Within DFT (r2SCAN), AlV14W (Cmmm) is found to have a volume per atom of 13.7 Å^3/atom.
Within DFT (r2SCAN), EuH5Rh (P2_12_12_1) is found to have a volume per atom of 9.8 Å^3/atom.
Cu12NiZn3 (P4/mmm) was studied in DFT (r2SCAN), where its volume per atom equals 11.7 Å^3/atom.
Within DFT (r2SCAN), BiInNa2O4 (P2/m) is found to have a volume per atom of 13.7 Å^3/atom.